Computed values

Within DFT (r2SCAN), Zr5Sn3N (space group P63/mcm) is found to have a formation energy from the elements of -0.95 eV atom⁻¹.
ZnPt11Ge24 (space group #10) was studied in DFT (r2SCAN), where its formation energy from the elements equals -0.28 eV atom⁻¹.
Within r²SCAN+rVV10, In2Ca3Cl8 (space group #166) is found to have a formation energy from the elements of -2.20 eV atom⁻¹.
Within DFT (r2SCAN), Ir7Ru5 (space group #8) is found to have a formation energy from the elements of -0.03 eV atom⁻¹.